At the r²SCAN+rVV10 level, CoTiSe4 in P2/m shows a states at the Fermi level of 0.46 per eV per atom. According to r²SCAN, cubic AuAgMg3 in Pm-3m, no. 221 has a theoretical band gap of 0.00 eV. According to r²SCAN, orthorhombic FeNbB2 in Pnma, no. 62 has a largest spin moment within a sphere of 2.15 μB, a mean spin splitting in the top 1 eV of filled states of 0.079 eV, a mean spin splitting in the bottom 1 eV of empty states of 0.069 eV and a best other order less best altermagnet of 55 meV per magnetic atom. At the r²SCAN level, orthorhombic Ca2BiO6As in Cmc2_1, no. 36 shows a mean electron effective mass of 0.91 m_e. At the r²SCAN+rVV10 level, orthorhombic C5H5Cl2N3 in Iba2, no. 45 shows a hole mass (along b) of 1.4 m_e, a hole mass (along c) of 6.0 m_e and a hole mass (along a) of 14 m_e. At the r²SCAN level, MnPd8Zn2 in Immm shows a states at the Fermi level per eV per atom of its element (Mn 3d) of 0.14, a states at the Fermi level per eV per atom of its element (Pd 4d) of 0.54 and a states at the Fermi level per eV per atom of its element (Zn 3d) of 0.007. According to r²SCAN, monoclinic Pt2Ni5Co5 in C2/m, no. 12 has a mean Bader charge (Co) of 0.27 e, a mean Bader charge (Ni) of -0.01 e and a mean Bader charge (Pt) of -0.64 e. At the r²SCAN+rVV10 level, Y5BiSe4 in C2/m shows a plasma frequency of 4.09 eV, a rms Fermi velocity of 5.80 ×10⁵ m/s, a resistivity times mean free path of 18.1 ×10⁻¹⁶ Ω m², a lowest plasma frequency of 3.49 eV, a highest plasma frequency of 4.61 eV and a resistivity times mean free path along best axis of 14.9 ×10⁻¹⁶ Ω m². At the r²SCAN+rVV10 level, tetragonal Bi2InAg in P4/mmm, no. 123 shows a resistivity times mean free path along worst axis of 15.8 ×10⁻¹⁶ Ω m². According to HSE06, monoclinic UPa2Rb3As6 in C2/m, no. 12 has a theoretical band gap of 1.12 eV. According to r²SCAN+rVV10, monoclinic ThTlTe2Br in P2_1/m, no. 11 has a mean electron effective mass of 1.10 m_e. At the r²SCAN level, trigonal Fe12N5 in P-31m, no. 162 shows a magnetisation of 1.13 T and a spin polarisation at Fermi level of -7 %. At the r²SCAN level, trigonal Ga2Ir2MgSr in P-3m1, no. 164 shows a field gradient Vzz (Sr) of -3.91 ×10²¹ V/m², a field gradient's asymmetry (Sr) of 0.00, a quadrupole coupling size (Sr) of 28.8 MHz, a highest NQR line (Sr) of 4.81 MHz, a field gradient Vzz (Mg) of 1.64 ×10²¹ V/m² and a field gradient's asymmetry (Mg) of 0.00. According to r²SCAN+U, monoclinic RbWO8P2 in P2_1/c, no. 14 has a nearest neighbours (P–O) of 1.48 Å, a nearest neighbours (W–O) of 1.71 Å and a nearest neighbours (Rb–O) of 2.81 Å. According to r²SCAN, tetragonal Rh6MoSc in P4/mmm, no. 123 has a quadrupole coupling size (Mo) of 0.073 MHz and a highest NQR line (Mo) of 0.022 MHz. According to r²SCAN+U, monoclinic MnK2P2O7 in P2_1/c, no. 14 has a hole mass (along c) of 11 m_e and a hole mass (along b) of 34 m_e. At the HSE06 level, RaGeF6 in R-3 shows a theoretical least direct gap of 8.52 eV, a theoretical band gap with spin-orbit coupling of 8.53 eV and a theoretical least direct gap with spin-orbit coupling of 8.53 eV. According to r²SCAN+U, orthorhombic samarium orthochromite has an electron density of states mass of 4.1 m_e, an effective density of conduction states at 300 K of 2.1e+20 per cm³, a distance to the next conduction band of its spin of 0.00 eV, a hole mass of 3.8 m_e, a hole density of states mass of 7.1 m_e and an effective density of valence states at 300 K of 4.7e+20 per cm³. According to r²SCAN+U, orthorhombic CeLaF6 in Amm2, no. 38 has an energy above hull of 20 meV/atom and a density of 6.01 g/cm³. According to r²SCAN+rVV10, monoclinic Bi3Mg2Ba2 in C2/m, no. 12 has a mean Bader charge (Ba) of 1.28 e, a mean Bader charge (Mg) of 1.48 e and a mean Bader charge (Bi) of -1.84 e. According to r²SCAN+rVV10, monoclinic TmCeTl2Se4 in P2/m, no. 10 has a mean electron effective mass of 5.80 m_e. At the r²SCAN shifted to the HSE06 gap level, orthorhombic NaH2AsO4·H2O in P2_12_12_1, no. 19 shows a refractive index at long wavelengths of 1.56, an electronic permittivity of 2.44, a refractive index at 589 nm of 1.58, a birefringence at long wavelengths of 0.018, a birefringence at 589 nm of 0.018 and a Abbe number of 61. Experimentally, NaH2AsO4(H2O)1 (orthorhombic) has a refractive index of 1.5535 (at 589 nm). According to r²SCAN, trigonal Al7Ag12Sc2 in P-3, no. 147 has an electrons per atom (filled shells, Sc 3d) of 1.9, a band centre from the Fermi level (filled shells, Sc 3d) of -1.74 eV, an electrons per atom (filled shells, Ag 4d) of 9.8, a band centre from the Fermi level (filled shells, Ag 4d) of -5.52 eV, an electrons per atom (filled shells, Al 3p) of 2.6 and a band centre from the Fermi level (filled shells, Al 3p) of -3.33 eV. According to r²SCAN, tetragonal Zn3AgBa2Ge4 in P-4m2, no. 115 has a reflectance (450 nm) of 51 %, a reflectance (550 nm) of 47 %, a reflectance (633 nm) of 45 % and a reflectance (650 nm) of 44 %. According to r²SCAN+rVV10, orthorhombic NaKSe3 in Cmc2_1, no. 36 has a quadrupole coupling size (Na) of 1.04 MHz and a highest NQR line (Na) of 0.598 MHz. According to r²SCAN+U, cubic PuU3K4O12 in Im-3m, no. 229 has a sizes of spin moments (with spin-orbit coupling, U) of 0.86 μB and a sizes of spin moments (with spin-orbit coupling, Pu) of 2.59 μB. At the r²SCAN level, tetragonal Ru2BaGe2 in I4/mmm, no. 139 shows a states at the Fermi level of 0.37 per eV per atom. At the r²SCAN shifted to the HSE06 gap level, orthorhombic InLiTeS4 in Imma, no. 74 shows a theoretical onset above band gap of 0.54 eV, an onset of direct absorption at 10 per μm of 2.36 eV, a direct absorption at 589 nm of 4.8 per μm and an efficiency of an ideal solar cell 0.5 μm thick by direct absorption of 16.7 %. According to r²SCAN, rhombohedral Au2AgPdBa6 in R3, no. 146 has a shear modulus of 8.5 GPa, a Young's modulus of 22.1 GPa, a Poisson ratio of 0.30, a density of 5.43 g/cm³, a hydrostatic bulk modulus of 18.7 GPa and a universal anisotropy index of 0.24. At the r²SCAN level, rhombohedral SnGa3In3 in R-3, no. 148 shows an interband ε2 (0.5 eV) of 220, an interband ε2 (0.75 eV) of 135, an interband ε2 (1 eV) of 95, an interband ε2 (1.25 eV) of 72, an interband ε2 (1.5 eV) of 53 and an interband ε2 (2 eV) of 24. At the r²SCAN level, monoclinic SrBaGeO4 in P2_1/m, no. 11 shows a mean electron effective mass of 0.45 m_e. According to HSE06, monoclinic Np2FrO7 in P2/m, no. 10 has a theoretical band gap of 0.49 eV.